Calculated properties

C14 TaCo₂ by MN15-L => density of states within about 0.4 eV of the Fermi level 1.332 states/eV per atom
NbHfPt₂Se₈ in C2/m, monoclinic, on the lattice of NbHfPt2S8 by HSE06 => density of states within about 0.4 eV of the Fermi level 0.207 states/eV per atom
TiCr2Pd9 in P4/mmm by r2SCAN => density of states within about 0.4 eV of the Fermi level 0.930 states/eV per atom, spin polarisation near the Fermi level 37.09 %, shear modulus (Hill average) 68.13 GPa, Young's modulus (Hill average) 180.5 GPa, elastic constant C11 225.6 GPa, elastic constant C12 148.4 GPa
Cu₄Ag₂Al₉ in C2/m, monoclinic by r2SCAN => density of states within about 0.4 eV of the Fermi level 0.302 states/eV per atom
ordered Hf₀.₇₅Ti₀.₂₅RhGe in Pm, monoclinic by PBEsol => density of states within about 0.4 eV of the Fermi level 0.644 states/eV per atom
NiGe₂P₃ in Cm, monoclinic by LDA => density of states within about 0.4 eV of the Fermi level 0.267 states/eV per atom
TaPt₃Se₈ in C2/m, monoclinic, +1.6% uniaxial strain along [001] by rMS-RPBEl => density of states within about 0.4 eV of the Fermi level 0.281 states/eV per atom
ZrCo6Ge4Si2 in P-6m2 by LDA => density of states within about 0.4 eV of the Fermi level 0.707 states/eV per atom
Ga3B4N4P3 in R3m by vdW-DF-cx => density of states within about 0.4 eV of the Fermi level 0.099 states/eV per atom
SrMoFeP₂ in I4̄m2, tetragonal, spins parallel by HISS => density of states within about 0.4 eV of the Fermi level 0.247 states/eV per atom, spin polarisation near the Fermi level 14.32 %, largest spin moment on one atom 2.785 μB
Ru₂CuAl₆ in C2/c, monoclinic, -1% uniaxial strain along [010] by r²SCAN+D3(BJ) => density of states within about 0.4 eV of the Fermi level 0.442 states/eV per atom, energy relative to the unstrained cell 0.421 meV/atom, uniaxial stress, positive in tension -0.655 GPa
AlCrRh₄Ga₂ in P4/mmm, tetragonal, at 9 GPa by r2SCAN => density of states within about 0.4 eV of the Fermi level 0.440 states/eV per atom, largest spin moment on one atom 3.028 μB
Cu3AsS4 in Pm by r2SCAN => density of states within about 0.4 eV of the Fermi level 0.450 states/eV per atom, energy relative to the Pmn21 order 86.41 meV/atom
Au₂Al₃Zn in Pn3̄m, cubic by optPBE-vdW (remark: doubtful) => density of states within about 0.4 eV of the Fermi level 0.353 states/eV per atom
CoPtAgAl₃ in I4/mmm, tetragonal by PBEsol+SOC => density of states within about 0.4 eV of the Fermi level 0.414 states/eV per atom, largest spin moment on one atom 0.761 μB, largest orbital moment on one atom, in size 0.020 μB
LiTaO₂ in P6̄m2, hexagonal by r2SCAN => density of states within about 0.4 eV of the Fermi level 0.451 states/eV per atom, energy relative to the P63/mmc order 662.9 meV/atom
CrPt₁₂ in Im3̄, cubic by r2SCAN (remark: not the ground state) => density of states within about 0.4 eV of the Fermi level 1.321 states/eV per atom, spin polarisation near the Fermi level 21.00 %, largest spin moment on one atom 2.817 μB
W₅TiN₆ in P3m1, trigonal by SCAN => density of states within about 0.4 eV of the Fermi level 0.555 states/eV per atom
Fe₅Pt₆Pd in Cmmm, orthorhombic, no spin by GAM => density of states within about 0.4 eV of the Fermi level 2.037 states/eV per atom
HfCoSi in Pnma, orthorhombic, +2% biaxial strain in the (010) plane, other dimensions held by r2SCAN => density of states within about 0.4 eV of the Fermi level 0.649 states/eV per atom, energy relative to the unstrained cell 14.79 meV/atom, mean in-plane stress, positive in tension 8.132 GPa
Na₂MnSnO₄ in P2/m, monoclinic, no spin by r2SCAN => density of states within about 0.4 eV of the Fermi level 0.669 states/eV per atom, energy relative to the ferromagnetic start 2603 meV per Mn atom
Sc₂Co₃Si in P6₃/mmc, hexagonal by SOGGA => density of states within about 0.4 eV of the Fermi level 0.980 states/eV per atom
Au₃NbTe₄ in Imm2, orthorhombic by r2SCAN => density of states within about 0.4 eV of the Fermi level 0.338 states/eV per atom, energy relative to the P-43m order 161.9 meV/atom
CuCrTe₂ in Cm, monoclinic by LAK (remark: not the ground state) => density of states within about 0.4 eV of the Fermi level 0.257 states/eV per atom, largest spin moment on one atom 3.275 μB
C10H12Cl2AgN4O2 in P-1, at 3 GPa by rVV10 (remark: doubtful: the average over energy may be far from the value at the Fermi level itself, and can even change the other way) => density of states within about 0.4 eV of the Fermi level 0.088 states/eV per atom
LaIrSi in P2₁3, cubic by OFR2 => density of states within about 0.4 eV of the Fermi level 0.390 states/eV per atom
Re₃WTe₂S₂Se₄ in Pm, monoclinic by rev-vdW-DF2 => density of states within about 0.4 eV of the Fermi level 0.379 states/eV per atom
Fe₂Co₇Ni₃ in Cm, monoclinic by r2SCAN => density of states within about 0.4 eV of the Fermi level 0.830 states/eV per atom, spin polarisation near the Fermi level -67.26 %, largest spin moment on one atom 2.959 μB
La₃Pt₂O₇ in I4/mmm, tetragonal, on the lattice of La3Ni2O7 by r²SCAN-L => density of states within about 0.4 eV of the Fermi level 0.138 states/eV per atom
MgAg₂SiTeSe₃ in Cc, monoclinic by TASK => density of states within about 0.4 eV of the Fermi level 0.346 states/eV per atom
Nb4TeS7 in P3m1, +2.25% shear strain between [11-20] and [0001] by GFN1-xTB (tight binding) (remark: doubtful: it relaxed to a cell whose proportions differ from the given one's by over 8%) => density of states within about 0.4 eV of the Fermi level 0.889 states/eV per atom, energy relative to the unstrained cell -22.99 meV/atom, shear stress 0.771 GPa
Ag₉Al₅Cd in R3, rhombohedral by BLYP => density of states within about 0.4 eV of the Fermi level 0.295 states/eV per atom